Computed values

RbAgNbBr6 (P-31c); r²SCAN+rVV10; nearest-neighbour Nb–Br distance 2.58 Å; nearest-neighbour Ag–Br distance 2.85 Å; nearest-neighbour Rb–Br distance 3.36 Å
BaPt4Bi12 (Im-3); r²SCAN+rVV10; unscreened plasma frequency 3.62 eV; v_F,rms 5.32 ×10⁵ m/s; electrical resistivity times electron MFP 22.1 ×10⁻¹⁶ Ω m²